crystal & space group & system & method & result \\
\hline
TaAlO4 & P-4m2, tetragonal & at 4.5 gigapascals & DFT (PBE) & calculated band gap 3.13 eV \\
Th3B2C3 & P2/m, monoclinic & under uniaxial strain of -2% in the [001] direction & DFT (r2SCAN) & volume 16.0 Å³ per atom \\
VMnNaF6 & P4_2nm, tetragonal & biaxially strained by +1% in the (001) plane & HSEsol & net magnetic moment 0.78 μB per atom \\
Al2Sc3YN6 & Cm, monoclinic & -1.5% [001] uniaxial strain, lateral dimensions fixed & DFT (PBE) & hole mass (harmonic mean over directions) 0.450 m_e; energy relative to the unstrained cell 2.259 meV/atom; uniaxial stress, positive in tension -4.006 GPa \\